Ti(TeO3)2 (P21/c, no. 14), free carriers (electrons); HSE06+SOC; Seebeck coefficient at 900 K (doping 1e+18 per cm³): -721 μV/K; Seebeck coefficient at 900 K (doping 1e+19 per cm³): -524 μV/K; Seebeck coefficient at 900 K (doping 1e+20 per cm³): -331 μV/K; Seebeck coefficient at 900 K (doping 1e+21 per cm³): -164 μV/K
FeTiSbO6 (P42nm, no. 102), temperature: 300 K; r²SCAN+U; lattice thermal conductivity within one 100 nm grain (a): 8.6 W/(m K); lattice thermal conductivity within one 100 nm grain (b): 8.6 W/(m K); lattice thermal conductivity within one 100 nm grain (c): 8.3 W/(m K)
dimagnesium silicate (Cmc21, no. 36), temperature: 300 K; r2SCAN meta-GGA; frequency below which heat is carried (50%): 121 cm-1; frequency below which heat is carried (90%): 357 cm-1
Zn3Sn2O7 (Cmc21, no. 36), temperature: 300 K; r2SCAN meta-GGA; median free path (heat carriers): 83 nm; median speed (heat carriers): 3.1 km/s; median lifetime (heat carriers): 22 ps
Rb2Cd(CO3)2 (R-3m, no. 166); r2SCAN meta-GGA; mean on site force constant (Rb): 57 N/m; mean on site force constant (Cd): 128 N/m; mean on site force constant (C): 842 N/m; mean on site force constant (O): 359 N/m
K2Fe(SO4)2·2H2O (P-1); r²SCAN+U and HSE06; electronic permittivity: 2.36; ionic permittivity: 3.73; refractive index: 1.54; birefringence: 0.050; reflectance below the gap: 0.045; electronic polarisability: 16.5 Å³ per formula unit
Cu3NbSe2S2 (Cmm2, no. 35); r2SCAN meta-GGA; rms displacement along one axis (S, 0 K): 5.0 pm; rms displacement along one axis (S, 300 K): 9.9 pm; rms displacement along one axis (Cu, 0 K): 5.1 pm; rms displacement along one axis (Cu, 300 K): 12.0 pm; rms displacement along one axis (Se, 0 K): 4.3 pm; rms displacement along one axis (Se, 300 K): 10.0 pm
defect chalcopyrite mercury indium selenide, hole carriers; r²SCAN+SOC (remark: The undoped crystal's own electrons and holes change the coefficient by 10 μV/K or more up to 10¹⁸ per cm³ at 900 K, and the second set's often at heavier doping and lower temperature too. Those values hang on the gap, and on giving electrons and holes the same relaxation time. r2SCAN usually makes a gap too narrow. HSE06 gives these bands a gap of 1.33 eV); highest power factor over relaxation time (300 K): 8.3 ×10¹⁰ W/(m K² s); highest power factor over relaxation time (600 K): 27 ×10¹⁰ W/(m K² s); highest power factor over relaxation time (900 K): 47 ×10¹⁰ W/(m K² s)